We ran PBEsol+D3(BJ) on Pb2CGe (R3m) and found that its DOS near EF (about ±0.2 eV) is 0.246 states/eV per atom and its Fermi velocity averaged over the Fermi surface is 5.602 10⁵ m/s.
We ran r²SCAN+rVV10 on Nb4Mo3Ru2 (P-3m1) and found that its DOS near EF (about ±0.2 eV) is 0.626 states/eV per atom.
When MoSiC2 (R3m) is calculated with DFT (PBEsol), the DOS near EF (about ±0.2 eV) is 0.396 states/eV per atom, the Fermi velocity averaged over the Fermi surface is 3.074 10⁵ m/s, the VRH shear modulus G is 96.64 GPa, the aggregate Young's modulus Y (VRH) is 253.4 GPa, the elastic tensor component C11 is 387.1 GPa and the elastic tensor component C12 is 159.5 GPa.
When the (010) face of Al5Rh6Ti (Cmmm) (12.6 Å thick film) is calculated with DFT-LDA, the DOS near EF (about ±0.2 eV) is 0.405 states/eV per atom.